Simulation summary

We ran RPBE on rescaled rev-vdW-DF2 geometries on B adsorbed on Si-terminated NbSi2(10-12) (1.0 × 10¹⁴ B atoms/cm², lowest-energy position) (remark: the same calculation in rev-vdW-DF2 missed its lab check on pure metals) and found that its adsorption energy (B taken from gaseous BH3 minus 3/2 H2, negative if exothermic) is -0.92 eV.
When a Hf–Hf defect pair (HfAl–HfAl) in wurtzite aluminum nitride [No. 186] (charge 0, spin 1, about Cs symmetry, nucleus: Al with 4 N at 1.84 to 1.90 Å, 3.19 Å from the atom with the most spin, mean of 2 alike) is calculated with DD-PBE0 on HSE06 geometries (remark: the ground state is unsure; the isotropic part lacks core polarization), the isotropic ²⁷Al hyperfine coupling a is 22.2 MHz and the axial ²⁷Al hyperfine coupling b (A∥ = a + 2b) is 1.31 MHz.